Computed values

When a Ti$_{Al}$-Zr$_{Al}$ pair in wurtzite AlN (charge -1, spin 1/2, about Cs symmetry, nucleus: Al with 4 N at 1.80 to 1.91 Å, 3.19 Å from the atom with the most spin, mean of 2 alike) is calculated with HSE (remark: the ground state is unsure; the isotropic part lacks core polarization), the principal ²⁷Al hyperfine coupling of smallest magnitude is 21.1 MHz, the principal ²⁷Al hyperfine coupling of second-largest magnitude is 21.4 MHz and the principal ²⁷Al hyperfine coupling of largest magnitude is 25.6 MHz.